{"compound": "α-cristobalite SiO₂(101) with single silanols (one OH per surface Si) at 4.9 per nm²", "system": "reaction O-Sn(NMe2)3* + NH2 → O-Sn(NMe2)2(NMeCH2)* + NH3 (hydrogen abstraction by a radical; following O-H* + Sn(NMe2)4 → O-Sn(NMe2)3* + HNMe2; the grafted Sn is bonded to one O of the surface), lateral cell area of 1.63 nm²", "method": "HSE06-D3(BJ)//r2SCAN+rVV10", "remark": "not checked against measurements; a lower path may exist; depends on whether the radical takes a hydrogen bond", "activation barrier (from the adsorbed state) [eV]": 0.02, "transition-state energy (relative to the separated reactants) [eV]": -0.08, "reverse barrier (from the adsorbed products) [eV]": 1.23, "overall barrier (largest rise from any state to a later one, desorption included) [eV]": 0.49}
{"compound": "HfO2", "space_group": "Pca21", "system": "Cu migration by the interstitial mechanism, path: the lowest for long-range travel along one line, charge +2", "method": "DFT-PBEsol", "remark": "not checked against measurements", "migration barrier [eV]": 1.74, "migration volume (positive if pressure raises the barrier) [Å³]": 1.8}
{"compound": "gas-phase DEA pathway of As(NH₂)₂ with As(NH₂)⁻ as the ionic fragment and NH₂ as the neutral fragment", "method": "B2GP-PLYP-D3(BJ)//ωB97X-D3(BJ)", "remark": "not checked against measurements", "thermochemical threshold energy at 0 K [eV]": 2.14}
{"compound": "B in place of one Cu atom 5.4 Å below the Cu(100) surface", "method": "BEEF-vdW on rescaled rev-vdW-DF2 geometries", "remark": "the same calculation in rev-vdW-DF2 missed its lab check on pure metals", "substitution energy (B taken from gaseous BH3 minus 3/2 H2, Cu returned to solid Cu) [eV]": 1.04}